| Crystal | Case | Method | Result |
|---|---|---|---|
| Na–Ba pair (neutral atoms, isolated) | lowest unrestricted SCF solution located | scalar-relativistic r²SCAN | ⟨S^2⟩ at 1.1 Å separation 0.89; ⟨S^2⟩ at 1.2 Å separation 0.88; ⟨S^2⟩ at 1.3 Å separation 0.87; ⟨S^2⟩ at 1.4 Å separation 0.87; ⟨S^2⟩ at 1.5 Å separation 0.88; ⟨S^2⟩ at 1.6 Å separation 1.04 |
| an isolated pair of neutral Br and Pb atoms | lowest electronic state found, spin-unrestricted | scalar-relativistic r²SCAN | ⟨S^2⟩ at 0.8 Å separation 0.77; ⟨S^2⟩ at 0.9 Å separation 0.77; ⟨S^2⟩ at 1 Å separation 0.76; ⟨S^2⟩ at 1.1 Å separation 0.76; ⟨S^2⟩ at 1.2 Å separation 0.76; ⟨S^2⟩ at 1.3 Å separation 0.76 |
| an isolated pair of neutral N and Br atoms | lowest electronic state found, spin-unrestricted | scalar-relativistic r²SCAN | ⟨S^2⟩ at 1.5 Å separation 2.01; ⟨S^2⟩ at 1.6 Å separation 2.01 |
| an isolated pair of neutral Fe and La atoms | lowest electronic state found, spin-unrestricted | scalar-relativistic r²SCAN | ⟨S^2⟩ at 1.3 Å separation 0.75; ⟨S^2⟩ at 1.4 Å separation 0.75; ⟨S^2⟩ at 1.5 Å separation 0.75; ⟨S^2⟩ at 1.6 Å separation 0.75; ⟨S^2⟩ at 1.8 Å separation 0.76; ⟨S^2⟩ at 2 Å separation 1.21 |
| an isolated pair of neutral O and K atoms | lowest electronic state found, spin-unrestricted | scalar-relativistic r²SCAN | ⟨S^2⟩ at 0.35 Å separation 0.75; ⟨S^2⟩ at 0.4 Å separation 0.75; ⟨S^2⟩ at 0.45 Å separation 0.75; ⟨S^2⟩ at 0.5 Å separation 0.75; ⟨S^2⟩ at 0.6 Å separation 0.75; ⟨S^2⟩ at 0.7 Å separation 0.75 |
| Sb–Re pair (neutral atoms, isolated) | lowest unrestricted SCF solution located | scalar-relativistic r²SCAN | ⟨S^2⟩ at 0.9 Å separation 0.00; ⟨S^2⟩ at 1 Å separation 0.00; ⟨S^2⟩ at 1.1 Å separation 0.00; ⟨S^2⟩ at 1.2 Å separation 0.00; ⟨S^2⟩ at 1.3 Å separation 0.00; ⟨S^2⟩ at 1.4 Å separation 0.00 |
| F–Te pair (neutral atoms, isolated) | lowest unrestricted SCF solution located | scalar-relativistic r²SCAN | ⟨S^2⟩ at 0.2 Å separation 0.75; ⟨S^2⟩ at 0.25 Å separation 0.75; ⟨S^2⟩ at 0.3 Å separation 0.75; ⟨S^2⟩ at 0.35 Å separation 0.76; ⟨S^2⟩ at 0.4 Å separation 0.76; ⟨S^2⟩ at 0.45 Å separation 0.76 |
| an isolated pair of neutral Ne and Hg atoms | lowest electronic state found, spin-unrestricted | scalar-relativistic r²SCAN | ⟨S^2⟩ at 0.6 Å separation 2.01; ⟨S^2⟩ at 0.7 Å separation 2.02; ⟨S^2⟩ at 0.8 Å separation 2.02; ⟨S^2⟩ at 0.9 Å separation 2.01; ⟨S^2⟩ at 1 Å separation 2.01; ⟨S^2⟩ at 1.1 Å separation 2.00 |